Computed values

GaN6Sc4Y (space group P2/m) / SevenNet-l3i5 (machine-learned potential) / minimum optical phonon frequency ω_min at the Γ point (imaginary modes negative): -34.64 cm⁻¹
Ga4AlB3As8 (space group Pmm2) / r²SCAN / volume per atom: 19.2 Å3/atom
L12 titanium trialuminide, -3% uniaxial deformation along [110], cell otherwise fixed / revTPSS / density of states within about 0.2 eV of the Fermi energy: 0.566 states/eV per atom / ⟨v_F⟩: 5.208 10⁵ m/s / strain-induced change in total energy: 11.82 meV per atom / applied uniaxial stress (σ > 0 for tension): -7.961 GPa
Ba2CdGa7 (space group P-4m2) / r²SCAN / ρ_calc: 6.312 g/cm^3 / mean nearest-neighbour (NN) spacing: 2.821 angstrom / a-axis lattice constant: 4.593 angstrom / cell length c: 10.92 angstrom / average distance from the Ga site to the atoms in its nearest-neighbour shell: 2.688 angstrom
AlCdNi2 (space group P4/mmm) / SevenNet-l3i5 (machine-learned potential) / C44: 41.74 GPa / polycrystalline Poisson's ratio ν (Hill average): 0.367 / aggregate compressional wave velocity V_P: 4.824 km/s / transverse acoustic velocity v_T in polycrystalline form: 2.211 km/s / Θ_D (elastic): 310.1 K
NS2 (space group P42nm), under 8 GPa / r2SCAN+D3(BJ) / a-axis lattice constant: 10.37 angstrom / cell length c: 3.382 angstrom / ρ_calc: 2.853 g/cm^3 / mean nearest-neighbour (NN) spacing: 1.663 angstrom / shortest center-to-vertex distance in the N coordination polyhedron: 1.550 angstrom / first-shell N bond distance (max.): 1.637 angstrom; vs experiment: NS2 (P42nm) at ambient pressure: a = 11.25, c = 3.836 Å (single crystal, 278 K, X-ray diffraction); NS2 (phase not stated) at ambient pressure: density = 2.21 g/cm³
MgNi2O6Ta (space group R3) / HSE / theoretical band gap: 0.00 eV
Cl5H2In (space group P1), in the H2GaCl5 lattice / rev-vdW-DF2 / CBM effective mass: 0.73 m_e